## TmZnAl in P63/mmc
r²SCAN results
remark: 4f moments left out
net spin moment: 0.00 Bohr magnetons per atom

## SrBi5O9 in P1
r²SCAN+rVV10 results
exfoliation energy per unit area: 31.3 meV/Å²